Calculated properties

1. Na5SrTaP4 (Cc): r2SCAN electron effective mass m_n* (density of states) 0.89 m0, CB effective density of states at 300 K 2.1e+19 cm⁻³, CB1–CB2 separation 0.52 eV, hole effective mass 5.5 m0, density of states effective mass of holes 10 m0, valence band effective density of states N_v at 300 K 8.2e+20 cm⁻³
2. trigonal magnesium indium sulfide (MgIn₄S₇) (P3̄m1): r2SCAN+rVV10 shortest In–S distance 2.51 Å, shortest Mg–S distance 2.63 Å
3. tetragonal Pt₂TiAl intermetallic (I4/mmm): r2SCAN average Bader charge of Pt -1.72 e, average Bader charge of Ti 1.58 e, average Bader charge of Al 1.87 e
4. rhombohedral Ca₃Ni₇Pd₂ intermetallic (R3̄m): r2SCAN mean atomic volume 15.1 Å3/atom